{"compound": "Ga5InTe6", "system": "sheet, +1.2% in-plane biaxial strain", "method": "DFT-PBEsol", "electron effective mass m* [m_0]": 0.29}
{"compound": "monoclinic SnSi5C6", "space_group": "Cm", "system": "+2.4% equibiaxial strain in (001), other strain components zero", "method": "DFT-PBEsol", "electron effective mass m* [m_0]": 0.30}
{"compound": "Ir4Mn3Al", "space_group": "Im-3m", "method": "MACE-MPA-0 (machine-learned potential)", "G_Hill [GPa]": 83.14, "VRH Young's modulus [GPa]": 224.6, "C11 [GPa]": 291.8, "C12 [GPa]": 230.7, "C44 [GPa]": 158.1}
{"compound": "triclinic Rh2NiCuF12", "space_group": "P-1", "method": "DFT-PBE", "largest atomic spin magnetic moment [μB]": 1.723}
{"compound": "rhombohedral BiCuNF", "space_group": "R3m", "method": "DFT (LDA)", "remark": "doubtful; without LO-TO splitting", "top zone-centre optical mode [cm⁻¹]": 327}
{"compound": "monoclinic Ga3InO6", "space_group": "Cm", "system": "uniaxial [100] strain of -3%, laterally clamped", "method": "GFN1-xTB (tight binding)", "E_strain [meV/atom]": 5.801, "stress along the uniaxial loading direction (positive for tension) [GPa]": -5.355}
{"compound": "rhombohedral ZnGeN2", "space_group": "R-3m", "method": "DFT-PBEsol", "remark": "doubtful", "static k value": 57.2}
{"compound": "Hg2SSe", "space_group": "P3m1", "system": "+1.2% biaxial strain in the (0001) plane", "method": "DFT-r2SCAN", "volume per atom [Å³/atom]": 28.3}